{"formula": "SnMgO3", "sg": "No. 11", "case": "-1.6% [010] uniaxial strain", "xc": "BEEF-vdW", "lowest zone-center optical phonon frequency (negative if imaginary) [cm^-1]": 89.92}
{"formula": "Ga2Al3PAs4", "sg": "No. 44", "case": "at 0.5 GPa", "xc": "PET-OMAD-S (machine-learned potential)", "average volume per atom [Å^3/atom]": 22.1}